Relaxed structures from a DFT study of interstitial H at the In core of the perfect 60° dislocation in InP (F-43m)

They can include metastable forms and reference structures, such as a clean host or a free molecule. Learned potentials proposed many of the starting structures, and made any amorphous part.

The defect in the dipole's cell (HIn288P288, charge -3), relaxed in r2SCAN:
577
Lattice="19.6787 -20.5315 -0.9592 23.5939 20.5315 0.4259 0 0 16.707" pbc="T T T"
P 25.772 -0.441 -0.324
P 23.923 -3.834 -0.062
In 19.045 -2.97 -0.065
In 26.337 -2.964 -0.06
P 16.704 -3.879 0.041
P 21.706 -7.249 0.125
P 29.083 -7.176 0.136
In 24.113 -6.393 0.09
P 31.558 -3.542 0.07
P 21.508 -17.525 0.208
In 23.966 -16.651 0.202
P 24.132 -14.084 0.224
In 26.581 -13.248 0.229
P 26.637 -10.663 0.192
In 21.772 -9.809 0.2
In 29.074 -9.786 0.217
In 16.902 -6.416 0.208
In 31.509 -6.191 0.187
P 11.424 -0.631 0.239
In 16.788 -16.678 0.264
P 16.94 -14.122 0.338
In 19.335 -13.237 0.262
P 19.371 -10.68 0.262
In 14.614 -9.848 0.399
P 14.546 -7.318 0.41
In 34.18 -2.875 0.388
P 12.237 -10.712 0.538
In 12.061 -3.082 0.454
In 9.822 -6.612 0.644
P 42.147 -0.459 0.568
P 34.99 -0.391 0.626
In 37.464 0.437 0.591
P 7.407 -7.327 0.771
P 9.801 -4.124 0.801
P 37.984 2.962 0.764
In 5.357 -2.924 0.93
In 35.846 7.301 0.891
In 33.424 4.069 0.966
P 33.429 6.578 1.011
P 6.048 -0.442 1.139
In 1.32 0.473 1.099
In 31.011 10.687 1.115
In 8.577 0.393 1.161
P 9.213 2.905 1.194
P 31.068 3.218 1.168
In 28.648 7.373 1.22
P 28.609 9.897 1.235
In 11.796 3.616 1.281
P 11.772 6.262 1.258
P 26.3 6.44 1.332
In 14.186 7.22 1.325
P 14.204 9.834 1.258
P 21.482 9.818 1.349
In 16.639 10.685 1.325
In 23.879 10.699 1.318
P 16.721 13.268 1.317
P 23.949 13.256 1.348
In 26.34 14.162 1.305
In 26.438 3.892 1.399
P 19.112 6.392 1.391
In 21.515 7.256 1.384
In 19.166 14.103 1.361
P 19.406 16.664 1.421
P 26.546 16.71 1.394
In 21.858 17.553 1.43
P 14.92 -0.553 1.473
P 16.858 2.959 1.453
P 24.098 2.969 1.497
In 19.264 3.828 1.486
In 17.26 0.409 1.639
P 22.158 -0.453 1.732
P 29.304 -0.408 1.733
In 24.529 0.433 1.724
P 20.273 -3.844 2.043
In 22.656 -2.98 2.002
In 31.406 0.863 2.02
P 27.667 -3.787 2.063
In 15.497 -3.001 2.112
In 30.121 -2.883 2.114
P 25.368 -7.233 2.191
In 20.483 -6.393 2.207
In 27.793 -6.361 2.206
P 17.924 -17.563 2.343
In 20.343 -16.655 2.301
P 20.516 -14.095 2.345
In 22.934 -13.225 2.312
P 22.985 -10.659 2.29
P 30.274 -10.712 2.318
In 25.409 -9.807 2.273
P 18.103 -7.272 2.297
P 32.723 -7.147 2.299
In 15.794 -13.234 2.438
In 18.182 -9.819 2.355
In 35.196 -6.372 2.442
P 15.799 -10.694 2.476
In 13.356 -6.479 2.512
P 13.219 -3.96 2.521
P 35.393 -3.795 2.48
In 11.041 -9.91 2.644
In 37.906 -2.993 2.554
P 11.01 -7.402 2.714
P 38.578 -0.483 2.663
In 41.023 0.434 2.661
In 34.044 0.679 2.777
In 6.282 -6.434 2.878
In 8.775 -3.167 2.918
In 36.935 3.919 2.873
P 6.373 -3.9 3
P 34.546 3.164 3.021
P 37.002 6.449 2.966
In 32.248 7.372 3.123
P 2.462 -0.421 3.177
In 4.926 0.472 3.22
P 5.476 3.003 3.247
P 32.212 9.888 3.188
P 9.527 -0.728 3.283
In 7.989 3.804 3.277
In 29.912 4.058 3.274
P 8.103 6.389 3.281
P 29.855 6.57 3.294
In 10.569 7.2 3.333
In 27.437 10.739 3.335
In 13.003 10.763 3.331
In 13.557 0.265 3.436
P 13.139 2.845 3.393
P 15.448 6.373 3.43
In 25.106 7.291 3.423
P 17.858 9.814 3.418
P 25.06 9.842 3.405
In 20.276 10.672 3.436
P 20.361 13.237 3.447
P 27.476 13.277 3.384
In 22.775 14.121 3.442
P 27.635 3.025 3.491
In 15.554 3.786 3.508
P 22.728 6.403 3.479
In 17.87 7.239 3.468
P 23.014 16.676 3.51
In 25.431 17.6 3.492
P 20.513 2.973 3.595
In 22.894 3.846 3.572
P 18.538 -0.453 3.768
P 25.761 -0.458 3.849
In 20.912 0.43 3.784
In 28.087 0.511 3.796
P 23.922 -3.836 4.114
In 19.046 -2.969 4.112
In 26.34 -2.98 4.121
P 16.705 -3.879 4.218
P 21.705 -7.249 4.301
P 29.085 -7.176 4.313
In 24.113 -6.395 4.268
P 31.574 -3.554 4.264
P 21.515 -17.522 4.381
In 16.797 -16.676 4.445
In 23.972 -16.649 4.377
P 24.135 -14.082 4.399
In 19.337 -13.235 4.44
In 26.583 -13.247 4.405
P 19.372 -10.679 4.439
P 26.638 -10.661 4.368
In 21.773 -9.808 4.377
In 29.076 -9.787 4.394
In 16.901 -6.416 4.385
In 31.516 -6.203 4.367
P 11.422 -0.631 4.418
P 16.943 -14.12 4.515
In 14.613 -9.849 4.577
P 14.545 -7.319 4.587
In 12.06 -3.083 4.63
In 34.205 -2.885 4.568
P 12.235 -10.714 4.716
P 42.179 -0.465 4.727
In 9.821 -6.614 4.821
P 35.037 -0.412 4.807
In 37.496 0.438 4.764
P 7.406 -7.328 4.948
P 37.995 2.965 4.949
P 9.8 -4.126 4.978
In 5.355 -2.922 5.106
In 33.431 4.049 5.143
In 35.843 7.298 5.073
P 33.43 6.563 5.194
P 6.042 -0.44 5.317
In 8.571 0.393 5.339
In 1.341 0.475 5.267
P 31.079 3.173 5.344
In 31.008 10.686 5.293
P 9.211 2.904 5.37
P 11.771 6.26 5.435
In 28.653 7.354 5.398
P 14.203 9.832 5.435
P 28.611 9.882 5.408
In 11.795 3.614 5.459
P 26.302 6.429 5.506
In 14.185 7.218 5.502
P 21.479 9.82 5.527
In 16.639 10.678 5.5
In 23.875 10.702 5.497
P 16.724 13.258 5.489
P 23.945 13.26 5.526
In 19.167 14.1 5.537
In 26.336 14.167 5.481
P 14.918 -0.554 5.648
P 16.856 2.959 5.629
In 26.452 3.881 5.581
P 19.11 6.394 5.568
In 21.513 7.257 5.562
P 19.411 16.66 5.595
P 26.543 16.714 5.571
In 21.863 17.552 5.605
P 24.105 2.967 5.671
In 19.262 3.829 5.663
In 17.258 0.409 5.812
P 22.155 -0.456 5.905
P 29.33 -0.407 5.919
In 24.525 0.431 5.902
P 20.272 -3.844 6.219
P 27.667 -3.79 6.245
In 22.656 -2.982 6.179
In 15.497 -3.001 6.288
In 30.12 -2.886 6.299
In 31.463 0.82 6.254
In 25.41 -9.807 6.45
P 25.367 -7.235 6.368
In 20.482 -6.394 6.383
In 27.794 -6.364 6.386
P 17.941 -17.559 6.519
In 20.356 -16.651 6.477
P 20.521 -14.093 6.521
In 22.938 -13.224 6.489
P 22.986 -10.659 6.467
P 30.273 -10.714 6.496
In 18.181 -9.819 6.531
P 18.103 -7.273 6.473
P 32.724 -7.154 6.481
In 15.794 -13.235 6.615
In 35.2 -6.389 6.615
P 15.799 -10.695 6.653
In 13.355 -6.48 6.689
P 13.218 -3.96 6.697
P 35.407 -3.82 6.652
In 37.915 -2.996 6.73
In 11.039 -9.912 6.821
P 38.654 -0.5 6.804
In 41.075 0.436 6.82
P 11.009 -7.403 6.891
In 34.116 0.654 6.964
In 6.281 -6.432 7.053
In 8.774 -3.166 7.095
In 36.929 3.917 7.055
P 37.003 6.447 7.146
P 6.373 -3.898 7.176
P 34.543 3.155 7.211
In 32.243 7.369 7.3
P 2.454 -0.417 7.362
In 4.92 0.472 7.401
P 5.474 3.003 7.425
P 32.21 9.885 7.364
P 9.527 -0.727 7.46
In 7.987 3.803 7.454
In 29.935 4.024 7.473
P 8.102 6.389 7.458
P 29.857 6.545 7.469
In 10.569 7.198 7.51
In 27.434 10.741 7.502
In 13.002 10.758 7.509
In 13.559 0.266 7.614
P 13.139 2.845 7.57
P 15.448 6.373 7.608
In 17.869 7.24 7.647
In 25.108 7.285 7.597
P 17.856 9.816 7.599
P 25.06 9.838 7.578
In 20.275 10.674 7.615
P 20.358 13.24 7.627
P 27.475 13.279 7.555
In 22.773 14.124 7.622
P 27.643 3.006 7.667
In 15.554 3.787 7.686
In 22.898 3.845 7.747
P 22.728 6.401 7.653
P 23.011 16.681 7.691
In 25.429 17.603 7.671
P 20.515 2.973 7.769
P 18.533 -0.455 7.942
P 25.75 -0.463 8.02
In 20.906 0.429 7.956
In 28.085 0.486 7.981
P 23.919 -3.84 8.292
In 19.045 -2.97 8.288
In 26.335 -2.983 8.303
In 24.112 -6.399 8.445
P 16.704 -3.88 8.394
P 31.578 -3.554 8.441
P 26.637 -10.664 8.545
P 21.704 -7.25 8.478
P 29.084 -7.179 8.492
In 31.513 -6.201 8.547
P 21.513 -17.523 8.563
In 16.809 -16.672 8.619
In 23.97 -16.65 8.556
P 24.134 -14.083 8.577
In 19.342 -13.234 8.616
In 26.582 -13.249 8.583
P 19.373 -10.678 8.615
In 21.773 -9.809 8.554
In 29.074 -9.788 8.571
In 16.9 -6.417 8.562
P 11.422 -0.631 8.594
P 16.949 -14.118 8.691
In 34.214 -2.903 8.734
In 14.612 -9.85 8.753
P 14.545 -7.32 8.763
In 12.061 -3.082 8.807
P 12.234 -10.716 8.892
P 35.214 -0.489 8.902
P 42.158 -0.456 8.927
In 37.612 0.431 8.905
In 9.821 -6.612 8.997
P 7.406 -7.324 9.122
P 38.015 2.967 9.12
P 9.801 -4.124 9.154
In 35.837 7.295 9.249
In 5.354 -2.923 9.284
In 33.393 4.047 9.318
P 33.423 6.563 9.371
P 6.041 -0.44 9.495
In 8.571 0.393 9.516
In 1.328 0.475 9.456
P 9.211 2.905 9.548
In 31.006 10.69 9.467
P 31.053 3.167 9.568
In 11.795 3.615 9.636
P 11.771 6.261 9.612
In 28.646 7.366 9.557
P 14.203 9.833 9.614
P 28.607 9.892 9.575
P 19.112 6.394 9.745
P 26.303 6.421 9.678
In 14.185 7.219 9.68
In 21.516 7.256 9.739
P 21.481 9.819 9.703
In 16.638 10.682 9.682
In 23.877 10.701 9.672
P 16.719 13.264 9.677
P 23.946 13.259 9.702
In 19.163 14.103 9.718
In 26.338 14.164 9.657
P 26.543 16.712 9.748
P 14.921 -0.552 9.826
P 16.858 2.959 9.806
P 24.108 2.969 9.845
In 19.264 3.828 9.839
In 26.464 3.869 9.759
P 19.407 16.664 9.78
In 21.859 17.558 9.786
In 17.262 0.41 9.991
P 22.141 -0.46 10.076
P 29.294 -0.414 10.098
In 24.506 0.431 10.068
In 31.518 0.717 10.265
P 20.269 -3.847 10.396
P 27.66 -3.798 10.424
In 22.653 -2.985 10.356
P 25.363 -7.241 10.545
In 15.498 -3 10.465
In 30.108 -2.87 10.461
P 22.983 -10.662 10.644
In 25.408 -9.812 10.627
P 18.101 -7.275 10.65
In 20.48 -6.396 10.56
In 27.788 -6.368 10.563
P 17.934 -17.562 10.702
In 20.35 -16.655 10.658
P 20.518 -14.096 10.7
In 22.936 -13.227 10.667
P 30.273 -10.713 10.673
In 18.18 -9.821 10.708
P 32.722 -7.149 10.662
In 15.793 -13.238 10.789
P 15.798 -10.698 10.829
In 35.194 -6.374 10.804
In 13.357 -6.478 10.865
P 13.219 -3.958 10.873
P 35.392 -3.8 10.852
In 37.904 -2.991 10.909
In 34.155 0.627 10.929
In 11.041 -9.907 10.996
P 38.61 -0.489 11.034
In 41.043 0.435 11.029
P 11.011 -7.399 11.067
In 6.282 -6.433 11.23
In 36.921 3.908 11.22
In 8.775 -3.166 11.271
P 37.003 6.441 11.317
P 6.373 -3.899 11.352
P 34.541 3.128 11.355
P 2.453 -0.419 11.543
In 32.234 7.383 11.47
P 32.211 9.898 11.539
P 9.527 -0.727 11.636
In 4.919 0.472 11.579
P 5.474 3.002 11.603
In 7.987 3.803 11.632
In 29.919 4.09 11.64
P 8.102 6.388 11.636
P 29.837 6.6 11.643
P 13.14 2.846 11.747
In 10.569 7.199 11.688
In 27.438 10.736 11.679
In 13.002 10.762 11.688
P 27.477 13.275 11.732
In 13.559 0.266 11.79
P 27.651 2.997 11.845
P 15.449 6.373 11.785
P 22.732 6.4 11.829
In 17.871 7.24 11.824
In 25.112 7.285 11.768
P 17.858 9.816 11.776
P 25.062 9.838 11.753
In 20.277 10.674 11.792
P 20.359 13.24 11.804
In 22.774 14.123 11.798
In 25.429 17.6 11.848
P 20.515 2.972 11.946
In 15.556 3.787 11.862
In 22.898 3.842 11.921
P 23.011 16.68 11.868
P 18.538 -0.453 12.122
In 20.913 0.428 12.138
In 28.027 0.449 12.148
P 25.695 -0.477 12.193
P 23.912 -3.848 12.468
In 19.046 -2.97 12.465
In 26.327 -2.986 12.478
In 24.107 -6.404 12.622
P 16.705 -3.878 12.571
P 31.56 -3.544 12.614
P 21.512 -17.525 12.742
In 23.969 -16.651 12.734
P 26.637 -10.663 12.723
In 21.769 -9.814 12.731
In 29.074 -9.786 12.748
P 21.7 -7.255 12.655
P 29.082 -7.178 12.669
In 16.902 -6.415 12.739
In 31.507 -6.19 12.724
In 16.79 -16.679 12.796
P 24.133 -14.084 12.755
In 19.334 -13.239 12.793
In 26.582 -13.249 12.76
P 19.369 -10.683 12.792
P 11.423 -0.63 12.77
P 16.94 -14.124 12.868
In 14.616 -9.846 12.929
P 14.546 -7.317 12.94
In 34.18 -2.861 12.921
In 12.061 -3.081 12.984
P 12.239 -10.709 13.068
P 42.157 -0.462 13.114
P 34.999 -0.381 13.108
In 37.47 0.429 13.106
In 9.822 -6.612 13.174
P 7.407 -7.324 13.301
P 9.802 -4.124 13.331
In 31.376 0.77 13.293
P 37.99 2.956 13.294
In 33.409 4.073 13.443
In 35.847 7.304 13.419
In 5.355 -2.924 13.46
P 33.432 6.583 13.535
In 1.326 0.473 13.637
In 31.008 10.691 13.646
P 6.041 -0.441 13.672
In 8.571 0.393 13.692
P 9.211 2.904 13.725
P 31.054 3.273 13.725
In 11.795 3.615 13.812
P 11.771 6.261 13.789
In 28.646 7.373 13.752
P 14.204 9.833 13.791
P 28.608 9.897 13.762
In 23.879 10.7 13.847
In 26.34 14.162 13.833
In 26.451 3.878 13.906
P 19.113 6.393 13.921
P 26.302 6.429 13.856
In 14.186 7.219 13.857
In 21.517 7.255 13.913
P 21.483 9.818 13.879
In 16.639 10.683 13.858
P 16.722 13.265 13.854
P 23.948 13.257 13.878
In 19.165 14.104 13.895
P 26.545 16.71 13.924
P 14.921 -0.553 14.003
P 16.859 2.959 13.983
P 24.103 2.966 14.024
In 19.265 3.828 14.016
P 19.404 16.665 13.957
In 21.857 17.553 13.964
In 17.262 0.41 14.168
P 22.149 -0.457 14.265
P 29.308 -0.366 14.268
In 24.518 0.429 14.269
In 22.654 -2.984 14.533
P 20.27 -3.847 14.574
P 27.663 -3.788 14.597
In 15.497 -3 14.642
In 30.096 -2.82 14.623
P 25.365 -7.237 14.722
In 20.48 -6.397 14.738
In 27.789 -6.358 14.739
In 20.342 -16.656 14.833
In 22.933 -13.227 14.843
P 22.983 -10.662 14.821
P 30.274 -10.713 14.849
In 25.407 -9.809 14.804
P 18.101 -7.276 14.827
P 32.722 -7.147 14.833
P 17.924 -17.565 14.875
P 20.515 -14.097 14.876
In 18.179 -9.823 14.885
In 15.788 -13.241 14.967
P 15.797 -10.7 15.006
In 13.356 -6.479 15.042
In 35.193 -6.366 14.974
P 35.385 -3.789 15.015
P 13.219 -3.959 15.051
In 37.899 -2.989 15.087
H 32.299 0.462 15.095
In 11.041 -9.91 15.173
P 11.01 -7.401 15.244
P 38.564 -0.479 15.2
In 41.011 0.433 15.196
In 34.112 0.713 15.244
In 6.283 -6.433 15.408
In 8.776 -3.166 15.448
In 36.916 3.905 15.393
P 6.375 -3.899 15.529
P 34.506 3.188 15.53
P 36.996 6.438 15.493
In 32.236 7.37 15.644
P 2.456 -0.422 15.72
P 32.211 9.887 15.716
P 9.529 -0.727 15.811
In 4.921 0.471 15.756
P 5.475 3.001 15.78
In 7.988 3.803 15.808
In 29.896 4.057 15.806
P 8.102 6.389 15.813
P 29.844 6.577 15.832
P 13.141 2.846 15.924
In 10.569 7.199 15.864
In 25.109 7.286 15.946
P 25.062 9.838 15.931
In 27.436 10.741 15.862
In 13.002 10.764 15.862
P 27.477 13.278 15.912
In 13.56 0.266 15.967
P 27.618 3.038 16.025
In 15.556 3.787 16.039
P 15.45 6.373 15.961
P 22.73 6.401 16.007
In 17.871 7.24 16
P 17.859 9.815 15.952
In 20.278 10.673 15.967
P 20.362 13.238 15.98
In 22.776 14.121 15.974
P 23.013 16.676 16.044
In 25.431 17.598 16.024
P 20.515 2.972 16.124
In 22.897 3.845 16.097
P 18.536 -0.454 16.3
In 20.91 0.428 16.318
In 28.11 0.533 16.295
